Task: estimate the SOGGA result for Cu2SrSiS4 (I-42m) (under biaxial strain of +2.4% in the (001) plane) (remark: doubtful).
Answer: mean clamped-ion dielectric constant 7.370 and orientationally averaged refractive index in the long-wavelength limit 2.715

Task: estimate the DFT (r2SCAN) result for InGa2P3 (Cc).
Answer: mean clamped-ion dielectric constant 9.559 and orientationally averaged refractive index in the long-wavelength limit 3.092

Task: estimate the DFT-PBEsol result for Ga2AgNaTe4 (I-4) (remark: doubtful).
Answer: mean clamped-ion dielectric constant 9.369 and orientationally averaged refractive index in the long-wavelength limit 3.061

Q: What does HLE16 give for W2MoN6 (C222) (at a pressure of 1 GPa) (remark: doubtful)?
A: The mean clamped-ion dielectric constant is 14.59 and the orientationally averaged refractive index in the long-wavelength limit is 3.820.